First-principles data

| crystal | space group | functional | result |
|---|---|---|---|
| Co10Ge3O16 | R-3m | r2SCAN+U | stiffness matrix element C$_{11}$ 293 GPa; stiffness matrix element C$_{12}$ 132 GPa; stiffness matrix element C$_{13}$ 125 GPa; stiffness matrix element C$_{33}$ 291 GPa; stiffness matrix element C$_{44}$ 74.1 GPa; stiffness matrix element C$_{14}$ -5.3 GPa |
| MgMn$_{4}$Si$_{8}$O$_{22}$ | P1 | r2SCAN+U | energy above the convex hull 73 meV/atom; calculated density 3.25 g/cc |
| Cs$_{2}$TeI$_{2}$Br$_{4}$ | I4/mmm | r2SCAN+rVV10 shifted to the HSE06 gap | calculated absorption threshold measured from the band-gap energy 0.53 eV; absorption threshold for vertical transitions at α = 10 μm⁻¹ 2.56 eV; linear absorption coefficient (direct transitions, 589 nm) 0.00 per μm; photovoltaic efficiency limit of a 0.5 μm film from direct optical transitions 9.8 % |
| Pb$_{2}$VO(PO$_{4}$)$_{2}$ | P2$_{1}$/c | r2SCAN+U | electron effective mass along the b axis 9.0 m_0 |